At the rev-vdW-DF2 level, the elementary step CCHC(C)CHO* + O* → CCHC(C)CO* + OH* on Ru(10-11) (remark: this method missed its lab check) shows an Ea relative to separately adsorbed reactants of 1.58 eV.

According to rev-vdW-DF2, acac(ads) + CH3CH2OH(ads) → Hacac(ads) + CH3CH2O(ads) on Co(0001) (Hacac: acetylacetone (enol), acac: acetylacetonate) (remark: this method missed its lab check) has an Ea relative to separately adsorbed reactants of 0.20 eV.

According to optB88-vdW//rev-vdW-DF2, Ta(NH2)F4(a) + H(a) → Ta(NH2)F3(a) + HF(a) on an ε-TaN(10-11) slab terminated by N atoms (remark: the same calculation in rev-vdW-DF2 missed its lab check; a reactant or product has no intact minimum) has an Ea relative to separately adsorbed reactants of 2.42 eV.

According to RPBE//rev-vdW-DF2, the surface reaction H2* + Br* → HBr* + H* on the Si-terminated tetragonal MoSi2(112) surface has an Ea relative to separately adsorbed reactants of 1.13 eV.

At the rev-vdW-DF2 level, the surface step Al(C2H5)3* + RhCl(CO)2* → Al(C2H5)3Cl* + Rh(CO)2* on the Al/Rh-terminated (110) face of RhAl (remark: this method missed its lab check; a lower path, on which other bonds change too, may exist) shows an Ea relative to separately adsorbed reactants of 0.37 eV.

At the rev-vdW-DF2 level, the reaction Mo(N(CH3)2)* + H* → Mo* + HN(CH3)2* on Si-terminated Mo3Si(110) (remark: this method missed its lab check; the saddle is only one stage's, and another may be higher; DFT didn't follow the whole path) shows an Ea relative to separately adsorbed reactants of 1.47 eV.

At the r²SCAN+rVV10//rev-vdW-DF2 level, the reaction Ir(CH2CHCH2)3* + O* → Ir(CH2CHCH2)2(CH2CHCH)* + OH* on Ir(111) (remark: the same calculation in rev-vdW-DF2 missed its lab check) shows an Ea relative to separately adsorbed reactants of 0.86 eV.

According to r²SCAN+rVV10//rev-vdW-DF2, the reaction Rh(Me-amd)(CO)2* + H* → Rh(CO)2* + HMe-amd* on Rh(111) (HMe-amd: N,N'-dimethylacetamidine, Me-amd: N,N'-dimethylacetamidinate) (remark: the same calculation in rev-vdW-DF2 missed its lab check; DFT didn't follow the whole path; the slab's lower magnetic state isn't used) has an Ea relative to separately adsorbed reactants of 0.99 eV.

According to RPBE//rev-vdW-DF2, the elementary step H2O* + I* → HI* + OH* on Cu(111) has an Ea relative to separately adsorbed reactants of 1.84 eV.

According to RPBE//rev-vdW-DF2, *Ti(NH)I2 + *H → *Ti(NH)I + *HI on the mixed N/Ti-terminated TiN(100) surface (remark: only an estimate, as no saddle converged) has an Ea relative to separately adsorbed reactants of 2.02 eV.

According to optB88-vdW//rev-vdW-DF2, the Mo(NH)Cl(a) + H(a) → Mo(NH)(a) + HCl(a) step on a β-Mo2N(001) slab with both Mo and N in the terminating layer (remark: the same calculation in rev-vdW-DF2 missed its lab check; the program warned about an electronic state; probably too high; only an estimate, as no saddle converged) has an Ea relative to separately adsorbed reactants of 2.99 eV.

According to r²SCAN+rVV10//rev-vdW-DF2, the reaction NH3* + I* → NH2* + HI* on Al/Co-terminated CoAl(110) (remark: the same calculation in rev-vdW-DF2 missed its lab check; the slab's lower magnetic state isn't used) has an Ea relative to separately adsorbed reactants of 2.13 eV.

At the RPBE//rev-vdW-DF2 level, NH* + O* → OH* + N* on the silicon-terminated (110) surface of Mo5Si3 shows an Ea relative to separately adsorbed reactants of 1.89 eV.

At the optB88-vdW//rev-vdW-DF2 level, the reaction Zr(Cp)* + H* → Zr* + CpH* on Si-terminated ZrSi2(021) (axes c < a < b) (remark: the same calculation in rev-vdW-DF2 missed its lab check; only an estimate, as no saddle converged) shows an Ea relative to separately adsorbed reactants of 3.48 eV.

At the RPBE//rev-vdW-DF2 level, the reaction Ti(CH3CH(CH3)O)2* + H* → Ti(CH3CH(CH3)O)* + CH3CH(CH3)OH* on Al-terminated γ-TiAl(110) (remark: may include the slab's own magnetism; the saddle is only one stage's, and another may be higher; DFT didn't follow the whole path) shows an Ea relative to separately adsorbed reactants of 2.03 eV.

At the rev-vdW-DF2 level, the formation of cyclo[C(CH2CH2)CHCHCHCH]* and OH* from adsorbed ethylcyclopentadienyl and O* on Mo(110) (remark: this method missed its lab check) shows an Ea relative to separately adsorbed reactants of 1.38 eV.